DFT results

When a C15 LaRh₂(100) slab (space group Fd-3m) (terminated by a half layer of Rh over La) is calculated with DFT-r2SCAN, the WF is 3.29 eV.
When a Sb₂F₁₃(001) slab (space group P-1) (terminated by F over F) is calculated with r2SCAN+rVV10 (remark: The work function lies outside the usual range, so it may be wrong), the WF is 11.01 eV.
When a Gd₄Ru₆O₁₉(211) slab (space group I23) (terminated by O over RuO, 2 O (out of 3 O) and O) is calculated with DFT-r2SCAN, the WF is 5.90 eV.
When a Mg₅In₃(111) slab (space group Fmmm) (terminated by a half layer of Mg over In, Mg and In) is calculated with DFT-r2SCAN, the WF is 3.79 eV.